DFT results

Q: What does HSE give for a substitutionally disordered alloy of Cu2ZnGe0.25Sn0.75S4 (I-42m)?
A: The computed bandgap bowing coefficient b is 0.10 eV.